- GaN, zinc-zinc pair (Zn_Ga–Zn_Ga), charge -1, spin 1/2, about Cs symmetry, nucleus: Ga with 4 N at 1.92 to 1.95 Å, 3.7 Å from the atom with the most spin, mean of 2 alike: PBEsol on HSE06 geometries (remark: the isotropic part lacks core polarization) isotropic hyperfine parameter a(⁶⁹Ga) -17.8 MHz, ⁶⁹Ga anisotropic hyperfine parameter b (A∥ = a + 2b) 0.43 MHz